Simulation summary

bare monoclinic HfO2(001), surface Hf atom (bonded to 4 O, and to 2 F of the adsorbate; 0.8 Å below the adsorbate-free surface's top heavy atom) beside reacted SiF4 (split into F3Si (on Hf and O) and F (on Hf)), coverage 0.95 per nm² | HSE06 ΔSCF on r2SCAN+rVV10 geometries (remark: its lab check passed, but had no case like this; the surface is metastable, as it has a lower form; other products may be lower; less sure for a transition metal in a compound) | Hf 4f7/2 binding energy shift relative to the substrate peak 0.33 eV